With HISS, we obtain for a Ga dangling bond (backed by two As and one O) near the interface of Al2O3 on Ga-terminated GaAs(001) (0.8 Å into the GaAs from interface 1, the upper cation-terminated (001) face of GaAs against Al2O3, total charge 0, reaction: among the atoms of Ga-H + HF, a step that breaks Ga-H, Al-O, Al-O, O-Al and F-H and forms Ga-O, O-Al, O-Al, Al-F, Al-F, Al-O, Al-O and H-H) (remark: one path at one site in one model; the products have a lower arrangement; not checked against measurements) an energy of the final state with respect to the neutral passivated site alone and a free HF molecule of -0.40 eV.